Simulation summary

BaSrRhPdB$_2$N$_2$ (P$\bar{4}$m2, tetragonal) was studied in r2SCAN, where its density equals 6.56 g/cm³, its energy above competing phases equals 81 meV/atom, its cohesive energy equals 5.32 eV/atom and its states at Fermi level equals 0.12 per eV per atom.
Within r2SCAN+rVV10, the Hf$_3$Be$_5$Tl (0001) surface (R$\bar{3}$m, rhombohedral) is found to have a work function of 3.8 eV.
the TiPt$_6$Sn (0001) surface (R$\bar{3}$m, rhombohedral) was studied in RPBE (remark: on (0001), nearest to Pt), where its transition-state energy for splitting H2 in RPBE equals 0.26 eV and its energy of H2's fragments side by side in RPBE equals -0.19 eV.
Within r2SCAN, Sc$_3$Ta$_2$Pb$_2$B$_8$ (R$\bar{3}$m, rhombohedral) is found to have a density of 8.78 g/cm³, an energy above competing phases of 80 meV/atom, a cohesive energy of 6.29 eV/atom and a states at Fermi level of 0.18 per eV per atom.
Within r2SCAN, AgSbSiO$_5$ (Pnna, orthorhombic) is found to have a theoretical band gap of 2.3 eV.
Within r2SCAN+rVV10, BaBi2Te4 (Pnma) is found to have a net magnetic moment of 0.0 μB per atom.
Within r2SCAN+rVV10, the Ca$_4$PrTb$_3$Al$_4$Te$_{16}$ (111) surface (P$\bar{1}$, triclinic) is found to have a surface energy of 0.6 J/m².
Within HSE06+D3, Cd$_4$Se$_3$S (Pmn2$_1$, orthorhombic) is found to have a formation energy of -0.7 eV per atom.
Within r2SCAN+rVV10, CsNaHf$_2$Ta$_{32}$Bi$_4$ (P4mm, tetragonal) is found to have a formation energy of 0.0 eV per atom.
the TaGaB (010) surface (Cmcm, orthorhombic) was studied in r2SCAN, where its work function equals 3.8 eV.
The (110) surface of ZrFeCo (Imma) was studied in r2SCAN, where its surface energy equals 2.4 J/m².
the W$_2$CoSn (001) surface (P4/nmm, tetragonal) (slab: large) was studied in RPBE, where its adsorption energy of H by RPBE equals 0.57 eV.